Simulation summary

formula & space group & case & theory & remark & computed band-gap energy [eV] \\
\hline
Co7Ni & Immm & - & PBEsol+DMFT & - & 0.0 \\
MnPtNi4 & P2/m & - & r2SCAN+SOC & - & 0.0 \\
LaFeSi & No. 129 & - & HSE06 & - & 0.0 \\
K2PtSb2 & No. 63 & (100) surface, 6.9 Å film & mBEEF & doubtful: the cells may differ in a second way, such as a distortion that only some of them made, so their differences needn't come from the stated change & 0.9 \\
Co7Pt & Immm & - & r2SCAN & - & 0.0 \\
NbWMo2 & No. 71 & - & HSE06 & - & 0.0 \\
NaScS2 & No. 166 & (11-20) surface, 7.4 Å film & HSE06 & - & 3.2 \\
Zr6ZnSb2 & No. 189 & - & WC & - & 0.0 \\
MgZrPd2 & No. 123 & (110) surface, 9.1 Å film & HSE06 & - & 0.0 \\
Sc2AgGa2 & No. 12 & (010) surface, 6.3 Å film & r2SCAN & - & 0.0 \\
Ru3Ni2Cu & C2 & - & HSEsol & - & 0.0 \\
SrGeN2 & No. 14 & - & HSE06 & - & 3.9 \\
SrCaPb4Sn2Te8 & I4/mmm & - & DD-r2SCANH & - & 1.1 \\
MnFe7Pd6Ni2 & No. 5 & - & HSE06 & - & 0.0 \\
ScTiIrNi & No. 216 & (110) surface, 4.4 Å film & HSE06 & - & 0.0 \\
KNaCd2Sb2 & No. 164 & (11-20) surface, 9.6 Å film & r2SCAN & - & 1.0 \\